Computed values

bixbyite In2O3(111) fluorinated to 3.4 bridge-bonded F atoms nm⁻², Mo atom (in F5Mo; bonded to 5 F, and to O of the surface) of reacted MoF6 (split into F5MoO (with O from the slab, on In) and F (on In)), coverage 0.56 per nm² by HSE06 ΔSCF on r2SCAN+rVV10 geometries (remark: not checked against measurements; other products may be lower; less sure, as electrons probably drifted into a level that the hole pulls down; less sure for a transition metal in a compound) -> Mo 3d5/2 binding energy shift relative to Mo bonded to 6 F in gas-phase MoF6 -4.19 eV